DFT results

crystal, symmetry, case, theory, avg. NN distance r_NN [Å], extent of the slab's atomic coordinates along the surface normal [Å], smallest interatomic separation [Å]
In2Te, Cmcm, "(100) surface, 4.3 Å film", r2SCAN, 2.912, 3.017, 2.901